Computed values

According to r2SCAN, Al on Zr's site in a stack of orthorhombic Hf0.5Zr0.5O2 between W(001) electrodes with 6.0 more O per nm² (site with 7 O ligands inside the orthorhombic Hf$_{0.5}$Zr$_{0.5}$O$_{2}$ layer, 3.1 Å away from the electrode's last atomic plane at interface 1, areal concentration 7.5×10¹³ per cm²) (remark: one site in one model; only its sign was checked against measurements) has an electron barrier shift (positive for an increase in effective work function) of -0.05 eV.

At the r2SCAN level, Si at Hf's lattice site in an m-HfO$_{2}$(010) stack between Pt(111) electrodes (monoclinic HfO$_{2}$ region, 3.2 Å away from the last atomic plane of the electrode at interface 1, bonded to 7×O, 9.4×10¹³ cm⁻²) (remark: one site in one model; the defect moves or rebonds away from this site; only its sign was checked against measurements) shows an electron barrier shift (positive for an increase in effective work function) of -0.13 eV.

According to r2SCAN, Al on Hf's site in a stack of amorphous HfO2 between Ti3AlC(001) electrodes (2.9 Å from the electrode's outer plane at interface 1, at a site bonded to 1 Al + 5 O, 7.2×10¹³ per cm²) (remark: one site in one model; includes a wider rearrangement of the stack; another form of the defect shifts it differently; the oxide holds a little charge at the Fermi level; only its sign was checked against measurements) has an electron barrier shift (positive for an increase in effective work function) of -0.20 eV.

At the PBEsol level, N interstitial in a TiN(001)/amorphous HfO$_{2}$/TiN(001) stack (N = 8.6×10¹³ cm⁻², 2.2 Å from the electrode's outermost plane at interface 1) (remark: one site in one model; the defect moves or rebonds away from this site; includes a wider rearrangement of the stack; only its sign was checked against measurements) shows an electron barrier shift (positive for an increase in effective work function) of 0.61 eV.

At the LAK level, interstitial O in a stack of monoclinic HfO2(010) between Mo(110) electrodes (1.5 Å from the electrode's outer plane at interface 1, 9.4×10¹³ per cm²) (remark: one site in one model; only its sign was checked against measurements) shows an electron barrier shift (positive for an increase in effective work function) of 0.05 eV.

According to r2SCAN, oxygen interstitial in an amorphous ZrO$_{2}$ capacitor stack with TiN(001) electrodes and 5.2 additional O atoms per nm² (2.3 Å deep in the electrode from interface 1, areal density 8.6×10¹³ cm⁻²) (remark: one site in one model; the defect moves or rebonds away from this site; includes a wider rearrangement of the stack; another form of the defect shifts it differently; only its sign was checked against measurements) has an electron barrier shift (positive for an increase in effective work function) of -0.09 eV.

At the PBEsol level, O on N's site in a stack of amorphous HfO2 between TaN(001) electrodes with 4.8 more O per nm² (0.9 Å from the electrode's outer plane at interface 1, at a site bonded to 1 Hf + 5 Ta, 8.0×10¹³ per cm²) (remark: one site in one model; only its sign was checked against measurements) shows an electron barrier shift (positive for an increase in effective work function) of -0.02 eV.

At the LAK level, oxygen interstitial in an amorphous SiO$_{2}$ capacitor stack with TiN(001) electrodes and 1.7 additional O atoms per nm² (N = 8.6×10¹³ cm⁻², 1.8 Å from the electrode's outermost plane at interface 2) (remark: one site in one model; only its sign was checked against measurements) shows an electron barrier shift (positive for an increase in effective work function) of 0.14 eV.